## Hf2IrNi3Si4 (space group P-4m2, no. 115), Al_Ni defect (8-fold site), 1 out of 12
SOGGA results
density of states within about 0.4 eV of the Fermi level: 0.360 states/eV per atom

## FePt3 (space group P4/mmm, no. 123)
mBEEF results
density of states within about 0.4 eV of the Fermi level: 0.714 states/eV per atom
largest spin moment on one atom: 3.596 μB
measured: FePt3 (Pm-3m): ordered moment = 3.3 μB (for Fe)

## Sb2OSSe (space group C2/m, no. 12)
rev-vdW-DF2 results
formation energy: -0.71 eV per atom

## Ba2Pt6AlP (space group R-3m, no. 166)
MACE-MPA-0 (machine-learned potential) results
lowest optical phonon at the zone centre (negative if imaginary): 43.71 cm⁻¹

## Sc2Ni6Si, (100) film, about 8 Å thick (on the ordered crystal's own axes), with Pt for the outermost Ni
HSEsol results
density of states within about 0.2 eV of the Fermi level: 0.393 states/eV per atom

## GeSi7 (space group Pmn21, no. 31), In_Ge defect, 1 out of 4
AM05 results
remark: doubtful: it includes the strain energy of another functional's geometry
substitution energy: 1.24 eV

## Cr2MoVO6 (space group R3), Sb substituting for Cr (site 2 of 2), 1 in 8
HSE results
remark: doubtful: it relaxed to a cell whose proportions differ from the given one's by over 8%
substitution energy: 5.19 eV

## MgCuP (space group P4/nmm, no. 129)
PET-MAD-S 1.6 (machine-learned potential) results
volume: 14.9 Å³ per atom

## SrMgPd2Ga (space group I-4m2), (100) surface, 6.3 Å film
r²SCAN results
work function: 3.59 eV

## Fe6AlSi5 (space group Immm, no. 71), (001) face, 17.5 Å slab
GGA-PBEsol results
mean distance to the nearest neighbour: 2.361 Å
distance between the film's outermost nuclei: 15.78 Å
shortest distance between two atoms: 2.342 Å

## Rb4PtAs2 (space group R-3m), (11-20) surface, 14.5 Å film
MS-B86bl results
remark: doubtful: it includes the strain energy of another functional's geometry
surface energy: 0.22 J/m²

## FeCo4 (space group P-3m1, no. 164)
PET-OMat-S (machine-learned potential) results
shear modulus (Hill average): 65.21 GPa
Young's modulus (Hill average): 140.1 GPa
elastic constant C11: 200.2 GPa
elastic constant C12: 72.70 GPa
elastic constant C13: -31.21 GPa
elastic constant C33: 123.3 GPa

## Ca3AsP2 (space group P-62m, no. 189), Ca_As^0 defect, 36-atom supercell, referenced to the pure elements
optPBE-vdW results
remark: doubtful: it includes the strain energy of another functional's geometry
formation energy: 3.82 eV

## Ca3PdCu (space group P21/m)
r²SCAN results
formation energy: -0.35 eV per atom

## Sc2BiSbO8 (space group Cmmm, no. 65)
LAK results
mean electron effective mass: 0.34 electron masses

## BiF2Cl (space group Cmcm), (001) surface, 14.3 Å film
GGA-PBEsol results
electron affinity: 4.63 eV

## Ag4Al (space group I4/m, no. 87)
r²SCAN results
formation energy: -0.03 eV per atom

## MgYPd4Sn2 (space group R-3m, no. 166), (10-10) face, 4.0 Å slab
optPBE-vdW results
work function: 3.73 eV

## Al8PAs3Sb4 (space group Pm, no. 6), V_Al^0 defect (site 5 of 8), 32-atom supercell, referenced to the pure elements
SOGGA results
remark: doubtful
formation energy: 2.08 eV

## BaPd2Sn2 (space group P4/nmm, no. 129)
mTASK results
density of states within about 0.2 eV of the Fermi level: 0.488 states/eV per atom

## Sc2Pd8Zn2In3Ga (space group Immm, no. 71)
r²SCAN results
density of states within about 0.4 eV of the Fermi level: 0.371 states/eV per atom
energy of mixing from ScPd4ZnGa2 and ScPd4ZnIn2 in the Immm structure: 6.412 meV/atom

## Sc2TaNbO8 (space group Immm, no. 71), N_O defect (next to 2 Sc and 1 Ta), 12.5% N doping
r²SCAN results
lattice constant a: 6.273 Å
lattice constant b: 6.783 Å
lattice constant c: 6.854 Å
change in volume per atom: 1.825 %

## Sc3ZnO (space group P63/m), neutral N interstitial, 30-atom cell
r²SCAN results
largest shift of a host atom: 0.216 Å

## TaNb4Se2S2 (space group C2/m)
AM05 results
density of states within about 0.4 eV of the Fermi level: 0.533 states/eV per atom

## LaPt4Ni (space group P-31m, no. 162)
GGA-PBEsol results
density of states within about 0.4 eV of the Fermi level: 0.752 states/eV per atom

## Mo4AsP7 (space group P1, no. 1)
r²SCAN results
density: 6.220 g/cm³
mean distance to the nearest neighbour: 2.279 Å
lattice constant a: 5.857 Å
lattice constant b: 5.954 Å
lattice constant c: 5.955 Å
mean distance from P to its nearest neighbour: 2.178 Å

## Rb2AgPS4 (space group P-1), (100) surface, 11.5 Å film
r²SCAN+D4+SOC results
remark: doubtful: it includes the strain energy of another functional's geometry
surface energy: 0.31 J/m²

## KAu3Sn3 (space group Pmmn, no. 59)
GGA-PBEsol results
formation energy: -0.30 eV per atom

## FeZn2 (space group I4/mmm), (110) surface, 3.6 Å film
LDA results
remark: doubtful
spin polarisation near the Fermi level: -3.34 %

## Cu2CdGeS2Se2 (space group C2, no. 5), Pb_Cu defect, 1 out of 8
HSE results
calculated widest gap near the Fermi level: 1.045 eV
calculated gap between filled and empty levels: 0.000 eV

## BaVF6 (space group R-3m, no. 166), (11-20) face, 7.4 Å slab
HSE results
surface energy: 0.17 J/m²

## BaGeP2 (space group I-42d, no. 122), (110) face, 5.1 Å slab
GGA-PBEsol results
electron affinity: 3.10 eV